{"compound": "SrIr2SnSb", "space_group": "P4/nmm", "method": "hybrid DFT (HSE06)", "remark": "doubtful: it includes the strain energy of another functional's geometry", "ΔE_f [eV per atom]": -0.59}
{"compound": "WMn2", "space_group": "Fd-3m", "system": "Ti substituting for Mn, 1 in 16", "method": "DFT-PBEsol", "energy of substitution [eV]": 0.62}